DFT results

beta′-MoO3 (P21/c), +0.5% biaxial strain in the (001) plane by GGA-PBEsol → computed VBM–CBM gap 1.27 eV; vs measured: unstrained MoO3 (Pnma): band gap = 2.9 eV (direct)
AuGaSe2 (P3m1), at 2 GPa by GGA-PBE → V/N 25.7 Å³ per atom